AM05 run on CsCdF3 (space group R-3m), cesium-site strontium (Sr_Cs), ε_biaxial = +3%, strain plane (111) in the ordered-cell basis, doping level 1/8 (remark: doubtful) finished: substitution energy = -0.80 eV
GGA-PBE run on ZnSb2O4 (space group P4_2/mbc), zinc-site manganese (Mn_Zn), sublattice concentration 1/4 finished: substitution energy = 0.03 eV
GGA-PBE run on WMoSe4 (space group P-6m2), tungsten-site bismuth (Bi_W), (0001)-oriented, in-plane biaxial strain of +2.4%, 1 of 4 sites doped (remark: doubtful: it includes the strain energy of another functional's geometry) finished: substitution energy = 5.25 eV
GGA-PBEsol run on PtPdGeSi (space group Pm), Ir substituting for Pt (site 2 of 2), 1 in 8 finished: substitution energy = -0.01 eV
r²SCAN run on ScInSi2O7 (space group C2), indium-site zinc (Zn_In), sublattice concentration 1/4 finished: substitution energy = 3.18 eV
WC run on CdBeSeTe (space group P3m1), tellurium-site bromine (Br_Te), sublattice concentration 1/9 (remark: doubtful: it includes the strain energy of another functional's geometry) finished: substitution energy = 1.14 eV
GGA-PBEsol run on CuAu-ordered GaAlAs2 (space group P-4m2), gallium-site indium (In_Ga), sublattice concentration 1/8 finished: substitution energy = 0.30 eV
PBE+D3(BJ) run on Al3PSb2 (space group Cm), aluminum-site mercury (Hg_Al) (next to 2 P and 2 Sb), sublattice concentration 1/15 (remark: doubtful: it includes the strain energy of another functional's geometry) finished: substitution energy = 0.69 eV
MACE-MPA-0 (machine-learned potential) run on AgCuIn2Te4 (space group I-4), Cd substituting for In (site 1 of 2), 1 in 8 finished: substitution energy = 0.05 eV
r²SCAN run on ZnSiO3 (space group Imm2), oxygen-site phosphorus (P_O) (site 3 of 4), sublattice concentration 1/30 finished: substitution energy = 6.25 eV
MACE-MPA-0 (machine-learned potential) run on zinc-blende SiGe (space group F-43m), Al substituting for Si, 1 in 16 finished: substitution energy = 0.13 eV
GGA-PBEsol run on BaGa4Se7 (space group Pc), selenium-site sulfur (S_Se) (site 7 of 7), sublattice concentration 1/14 (remark: doubtful) finished: substitution energy = -0.21 eV
r²SCAN run on hcp Re, substitutional molybdenum (Mo_Re), sublattice concentration 1/36 (remark: doubtful: it includes the strain energy of another functional's geometry) finished: substitution energy = 0.59 eV
r²SCAN+rVV10 run on GeSe, Sb substituting for Ge in a sheet, 1 in 16 (remark: doubtful: it includes the strain energy of another functional's geometry) finished: substitution energy = 0.93 eV
MACE-MPA-0 (machine-learned potential) run on Y2PCl3 (space group P4/mmm), phosphorus-site sulfur (S_P), sublattice concentration 1/4 finished: substitution energy = -1.38 eV
SevenNet-0 (machine-learned potential) run on Y2Sc3N5 (space group Immm), nitrogen-site silicon (Si_N) (next to 4 Sc and 2 Y), sublattice concentration 1/15 finished: substitution energy = 5.58 eV
PBE+D3 run on Al2PAs (space group R3m), arsenic-site tellurium (Te_As), sublattice concentration 1/7 (remark: doubtful: it includes the strain energy of another functional's geometry) finished: substitution energy = 1.13 eV
MACE-MPA-0+D3(BJ) (machine-learned potential) run on paraelectric SbSI, iodine-site tellurium (Te_I), sublattice concentration 1/8 finished: substitution energy = 1.40 eV
GGA-PBEsol run on GeFe2O4 (space group I4_1/amd), germanium-site indium (In_Ge), sublattice concentration 1/4 (remark: doubtful) finished: substitution energy = 0.43 eV
LDA run on SiC (space group I-4m2), silicon-site boron (B_Si), (001)-oriented, in-plane biaxial strain of -1.2%, 1 of 16 sites doped (remark: doubtful: it includes the strain energy of another functional's geometry) finished: substitution energy = 2.44 eV
r²SCAN+rVV10 run on MnS (space group I-4m2), manganese-site bismuth (Bi_Mn), sublattice concentration 1/16 (remark: doubtful: it includes the strain energy of another functional's geometry) finished: substitution energy = 3.40 eV
GGA-PBEsol run on W, substitutional molybdenum (Mo_W), sublattice concentration 1/32 finished: substitution energy = -0.02 eV
GGA-PBE run on La2GaAlO6 (space group R-3), gallium-site germanium (Ge_Ga), sublattice concentration 1/4 finished: substitution energy = 2.70 eV
PET-OMAD-S (machine-learned potential) run on Ti4CN (space group Cmmm), titanium-site molybdenum (Mo_Ti) (next to 2 C and 1 N), sublattice concentration 1/16 finished: substitution energy = 0.61 eV
r²SCAN run on TiTaAl2 (space group P2/m), aluminum-site cadmium (Cd_Al) (next to 6 Al, 2 Ta and 4 Ti), sublattice concentration 1/18 finished: substitution energy = 0.97 eV
revTPSS run on NbP (space group I4_1md), niobium-site tungsten (W_Nb), sublattice concentration 1/18 (remark: doubtful: it includes the strain energy of another functional's geometry) finished: substitution energy = 1.10 eV
PET-MAD-S 1.6 (machine-learned potential) run on HfZrTi2N4 (space group I4/mmm), Mo substituting for Hf, 1 in 4 finished: substitution energy = 3.07 eV
LDA run on Ga3AlP2As2 (space group P1), aluminum-site zinc (Zn_Al), sublattice concentration 1/4 (remark: doubtful: it includes the strain energy of another functional's geometry) finished: substitution energy = 1.21 eV
LDA run on WRuO4 (space group P-42_1m), oxygen-site fluorine (F_O) (next to 2 Ru and 1 W), sublattice concentration 1/16 (remark: doubtful: it includes the strain energy of another functional's geometry) finished: substitution energy = 0.84 eV
LDA run on diamond cubic Si (space group Fd-3m), C substituting for Si, 1 in 54 (remark: doubtful: it includes the strain energy of another functional's geometry) finished: substitution energy = 1.58 eV
PET-OMat-S (machine-learned potential) run on Co3PdSi4 (space group R3), cobalt-site ruthenium (Ru_Co), sublattice concentration 1/12 finished: substitution energy = -0.24 eV
GGA-PBEsol run on TiVGe4 (space group F222), vanadium-site manganese (Mn_V), sublattice concentration 1/6 finished: substitution energy = 1.07 eV